## vanadium nitride (#109), vanadium-site Mn (Mn_V), substituted fraction x = 1/18
MACE-MPA-0+D3(BJ) (machine-learned potential) results
substitution energy: 1.42 eV

## YAlGeO5 (#55), Al-site Cd (Cd_Al), substituted fraction x = 1/4
MACE-MPA-0 (machine-learned potential) results
substitution energy: 7.39 eV

## lanthanum copper iridium germanide (LaCuIrGe2) (#119), Ir-site Rh (Rh_Ir), substituted fraction x = 1/5
AM05 results
remark: doubtful: it includes the strain energy of another functional's geometry
substitution energy: -0.39 eV

## Cu2ZnGeTe4 (#82), Cu-site P (P_Cu) (site 2 of 2), substituted fraction x = 1/8
r²SCAN results
substitution energy: 2.78 eV

## monoclinic silver carbonate, C-site Co (Co_C), substituted fraction x = 1/6
r2SCAN+rVV10 results
remark: doubtful: it includes the strain energy of another functional's geometry
substitution energy: 2.96 eV

## scandium titanium zinc nitride (Sc2TiZnN) (#10), Zn-site In (In_Zn), substituted fraction x = 1/6
MACE-MPA-0 (machine-learned potential) results
substitution energy: -0.58 eV

## InGa4As2Sb3 (#160), Sb-site Ge (Ge_Sb) (site 3 of 3), substituted fraction x = 1/9
LDA results
remark: doubtful: it includes the strain energy of another functional's geometry
substitution energy: 0.55 eV

## Ag-Cu compound Ag2Cu7 (#148), Cu-site Pd (Pd_Cu) (next to 6 Ag and 6 Cu), substituted fraction x = 1/28
PET-OMAD-S (machine-learned potential) results
substitution energy: -0.31 eV

## Hf2Ti2S5Se3 (#6), Se-site Bi (Bi_Se) (site 1 of 3), substituted fraction x = 1/6
r2SCAN+D3(BJ) results
substitution energy: 2.57 eV

## Ruddlesden-Popper Ba2ZrO4 (#139), Ba-site Cs (Cs_Ba), substituted fraction x = 1/10
PBEsol results
substitution energy: 4.38 eV

## Ca2Pd3Zn (R-3m), Y substituting for Ca, 1 in 8
r²SCAN results
substitution energy: -0.22 eV

## CuSO3 (#12), O-site Se (Se_O) (2-fold site), substituted fraction x = 1/18
SevenNet-l3i5+D3(BJ) (machine-learned potential) results
substitution energy: 1.92 eV

## strontium titanium ruthenium oxide (Sr3Ti2RuO9) (#65), Ti-site Nb (Nb_Ti), substituted fraction x = 1/4
LDA results
remark: doubtful: it includes the strain energy of another functional's geometry
substitution energy: 0.77 eV

## scandium gallium aluminum nitride (ScGa3Al3N7) (#8), N-site S (S_N) (site 3 of 7), substituted fraction x = 1/21
r²SCAN results
substitution energy: 2.42 eV

## In-Au-Pd-Sn compound In3Au3PdSn2 (#156), Sn-site Sb (Sb_Sn) (10-fold site), substituted fraction x = 1/8
PBEsol results
substitution energy: 0.39 eV

## strontium tin sulfide (SrSnS2) (#26), S-site Br (Br_S) (next to 4 Sn and 2 Sr), substituted fraction x = 1/16
MACE-MPA-0 (machine-learned potential) results
substitution energy: -0.28 eV

## Ta-Zn compound TaZn7 (#225), Zn-site In (In_Zn) (next to 12 Zn), substituted fraction x = 1/28
MACE-MPA-0 (machine-learned potential) results
substitution energy: 0.51 eV

## Nb4ZnC2P (P-6m2), Au substituting for Zn, 1 in 4
SevenNet-l3i5 (machine-learned potential) results
substitution energy: 0.01 eV

## Sr-Ti-Ir compound SrTiIr (#129), Ti-site Zr (Zr_Ti), substituted fraction x = 1/8
LDA results
remark: doubtful: it includes the strain energy of another functional's geometry
substitution energy: 0.05 eV

## bismuth gallium oxide (BiGaO3) (#148), O-site N (N_O), substituted fraction x = 1/24
MACE-MPA-0 (machine-learned potential) results
substitution energy: 4.19 eV

## scandium copper indium oxide (ScCu4In3O8) (#10), O-site P (P_O) (site 2 of 4), substituted fraction x = 1/16
r2SCAN+rVV10 results
remark: doubtful: it includes the strain energy of another functional's geometry
substitution energy: 5.04 eV

## Cr3Si-type V3Ge, Ge-site Rh (Rh_Ge), substituted fraction x = 1/8
r²SCAN results
substitution energy: 0.09 eV

## Pb4SnS3Se2 (#44), Pb-site Ag (Ag_Pb) (site 4 of 4), substituted fraction x = 1/12
LDA results
substitution energy: 1.25 eV

## Nb2Te (C2/m), I substituting for Te (site 2 of 2), 1 in 12
r²SCAN results
substitution energy: 1.07 eV

## W3S4Te2 (#8), W-site Mo (Mo_W) (next to 5 S and 1 Te), substituted fraction x = 1/9
rVV10 results
substitution energy: -0.34 eV

## HfNi2Si2 (I4/mmm), Bi substituting for Hf, 1 in 5
r²SCAN results
substitution energy: 4.73 eV

## Te4O9 (R-3, No. 148), gold incorporated on the tellurium sublattice (6-fold site), 1 out of 8
MS2 results
remark: doubtful: it includes the strain energy of another functional's geometry
substitution energy: 6.07 eV

## barium calcium rhodium germanide (BaCaRh2Ge2) (#99), Ge-site Si (Si_Ge) (site 2 of 2), substituted fraction x = 1/8
PBEsol results
substitution energy: -0.28 eV

## L12 TiCo3 (#221), Co-site Li (Li_Co), substituted fraction x = 1/24
SevenNet-0 (machine-learned potential) results
substitution energy: 0.60 eV

## strontium tin fluoride (Sr2SnF8) (#12), Sn-site Nb (Nb_Sn), substituted fraction x = 1/4
PBEsol results
substitution energy: -2.25 eV

## chalcopyrite silver gallium sulfide, Ga-site W (W_Ga), substituted fraction x = 1/10
r2SCAN+D3(BJ) results
substitution energy: 2.99 eV

## Ti-Ta-Ru-Cu compound Ti2Ta2Ru3Cu (#160), Cu-site Ag (Ag_Cu), substituted fraction x = 1/4
PET-OMat-S (machine-learned potential) results
substitution energy: 0.93 eV